a film of cubic YIr2(111) on hexagonal NbSe2(0001) was studied in r2SCAN+rVV10, where its work of separation equals 2.40 J m⁻², its shortest interatomic distance across the interface equals 2.32 angstrom and its contact potential difference equals -2.26 eV.
a film of tetragonal KN3(001) on cubic CdSe(100) was studied in r2SCAN+rVV10, where its work of separation equals 0.815 J m⁻², its shortest interatomic distance across the interface equals 2.35 angstrom and its interface dipole barrier equals -0.694 eV.
Within r2SCAN+rVV10, a film of cubic NiAl(110) on chalcopyrite AgAlTe2(110) (remark: this method failed a lab check: work of separation) is found to have a work of separation of 1.21 J m⁻².
Within r2SCAN+rVV10, a film of trigonal SrMg2As2(0001) on zinc-blende AlSb(111)B is found to have a work of separation of 1.11 J m⁻², a shortest interatomic distance across the interface of 2.34 angstrom and an interface dipole barrier of -0.305 eV.